DFT results

Within r2SCAN+rVV10 with HSE06 band edges, CaI₂(0001) grown on Ga₂Te₅(101), fit 2 is found to have a VBO (CaI₂ − Ga₂Te₅) of -1.51 eV and a CBO (CaI₂ − Ga₂Te₅) of 1.27 eV.
InF₃(0001) grown on ZnSiO₃(100) was studied in r2SCAN+rVV10 with HSE06 band edges, where its VBO (InF₃ − ZnSiO₃) equals -2.32 eV and its CBO (InF₃ − ZnSiO₃) equals -1.44 eV.
Within r2SCAN+rVV10 with HSE06 band edges, Fm-3m CdF2(110) on Fd-3m Si(110), fit 2 is found to have a VBO (CdF₂ − Si) of -4.52 eV and a CBO (CdF₂ − Si) of -0.408 eV. When the interface of Si with CdF2 is measured, the conduction band offset is 0.6 eV (Si's edge is the higher, film, across a thin CaF2 layer on Si(111), XPS).
Within r2SCAN+rVV10 with HSE06 band edges, ZnSe(111)A grown on TeO₂(100) is found to have a VBO (ZnSe − TeO₂) of 1.87 eV and a CBO (ZnSe − TeO₂) of 0.0908 eV.
Within r2SCAN+rVV10 with HSE06 band edges, BiSe₂(101̄) grown on Sr₂PdO₃(001) is found to have a VBO (BiSe₂ − Sr₂PdO₃) of 0.300 eV and a CBO (BiSe₂ − Sr₂PdO₃) of -0.785 eV.
Within r2SCAN+rVV10 with HSE06 band edges, LaOCl(001) grown on LaOS(201) is found to have a VBO (LaOCl − LaOS) of -2.79 eV and a CBO (LaOCl − LaOS) of 0.304 eV.
Within r2SCAN+rVV10 with HSE06 band edges, MgCl₂(0001) grown on hexagonal CdS(112̄0) is found to have a VBO (MgCl₂ − CdS) of -2.36 eV and a CBO (MgCl₂ − CdS) of 2.45 eV.
KCl(100) grown on KN₃(001) was studied in r2SCAN+rVV10 with HSE06 band edges, where its VBO (KCl − KN₃) equals -0.717 eV and its CBO (KCl − KN₃) equals 0.357 eV.
Fm-3m KF(100) on F-43m ZnTe(100) was studied in r2SCAN+rVV10 with HSE06 band edges, where its VBO (KF − ZnTe) equals -5.33 eV and its CBO (KF − ZnTe) equals 1.04 eV.
Within r2SCAN+rVV10 with HSE06 band edges, F-43m ZnS(100) on P-1 HfZrO4(001) [baddeleyite (001)] is found to have a VBO (ZnS − HfZrO₄) of 2.35 eV and a CBO (ZnS − HfZrO₄) of 0.389 eV.